DFT results

Calculations on the reaction O-H* + Ru(tmm)(CO)3 → O-Ru(CO)3(tmm·H)* (Ru(tmm)(CO)3 = tricarbonyl(trimethylenemethane)ruthenium) at a full inhibitor layer of pivalic acid (bound by tBuCOOH + OH* → C5H9O2* + H2O; 2.8 per nm²), less one molecule per cell, on non-crystalline SiO₂ with 4.1 surface OH groups per square nanometer (lateral cell area: 1.45 nm²) with rev-vdW-DF2//r2SCAN+rVV10 (remark: not checked against measurements; an unconfirmed saddle; one patch of a glass that a learned potential made; the slab has a lower form) yield a transition-state level, with the zero of energy at the separated reactants of 1.00 eV, a barrier height measured from the adsorbed state of 1.64 eV and a change in transition-state energy on inhibition, inhibited minus uninhibited, most favourable site on each surface of 0.76 eV.

Calculations on the reaction MoO2Br2 → MoO2Br2* (in which the surface's Si-N bond parts) at a full inhibitor layer of acetic acid (bound by AcOH + NH2* → C2H3O2* + NH3; 4.3 per nm²) on amorphous Si₃N₄ with 4.3 NH₂ and 4.3 NH per 100 Å² of surface (lateral cell area: 1.16 nm²) with rev-vdW-DF2//r2SCAN+rVV10 (remark: not checked against measurements; its edge-sharing tetrahedra may be unusually reactive; one patch of a glass that a learned potential made; the slab has a lower form) yield a transition-state level, with the zero of energy at the separated reactants of 0.14 eV, a barrier height measured from the adsorbed state of 0.88 eV, a change in transition-state energy on inhibition, inhibited minus uninhibited, most favourable site on each surface of 0.30 eV and an energy change of reaction from isolated reactants to adsorbed products of -0.78 eV.

With r2SCAN+rVV10, we obtain for the reaction Hf(NMe2)4 → C8H23HfN4* + H* (by C-H scission; Hf(NMe2)4 = tetrakis(dimethylamido)hafnium) at a full inhibitor layer of butanethiol (bound by BuSH → C4H9S* + ½ H2; 5.7 per nm²) on Ru (0001), bare (lateral cell area: 1.57 nm²) (remark: not checked against measurements; a surface atom is drawn up, over an unknown barrier; from a constrained structure, not a true saddle) a transition-state level, with the zero of energy at the separated reactants of 4.46 eV, a barrier height measured from the adsorbed state of 5.04 eV and a change in transition-state energy on inhibition, inhibited minus uninhibited, most favourable site on each surface of 8.03 eV.

With optB88-vdW//r2SCAN+rVV10, we obtain for the reaction HfCp2Me2 → C12H15Hf* + H* (by C-H scission; HfCp2Me2 = bis(cyclopentadienyl)dimethylhafnium) on W (110), bare (lateral cell area: 1.13 nm²) (remark: r2SCAN+rVV10 missed its lab check on barriers; a higher saddle may lie on the way; a lower path may exist) a transition-state level, with the zero of energy at the separated reactants of -1.05 eV.